At the r2SCAN level, Pd₅Ge [C2/m] shows a second-order elastic constant C44 of 68.5 GPa, a second-order elastic constant C55 of 34.5 GPa, a second-order elastic constant C66 of 61.3 GPa, a second-order elastic constant C15 of -3.0 GPa, a second-order elastic constant C25 of 18.1 GPa and a second-order elastic constant C35 of -1.5 GPa. According to r2SCAN, Zr₅Ga₂Sb [I4/mcm] has a V_zz at the Ga nucleus of -4.82 ×10²¹ V/m², a Ga quadrupolar asymmetry parameter η_Q of 0.86, a modulus of the gallium nuclear quadrupole coupling e²Qq/h of 19.9 MHz, a Ga NQR frequency ν_NQR (highest line) of 11.1 MHz, a V_zz at the Sb nucleus of 2.92 ×10²¹ V/m² and a Sb quadrupolar asymmetry parameter η_Q of 0.00.